Simulation summary

1. Ag$_{2}$HgSiTe$_{4}$ (100) (I$\bar{4}$2m, tetragonal), 6.2 Å slab: DFT-LDA surface energy 0.48 J/m²
2. B2 NiAl (Pm-3m), (110) surface, 14.2 Å film: DFT-LDA (remark: doubtful: it includes the strain energy of another functional's geometry) surface energy 2.02 J/m²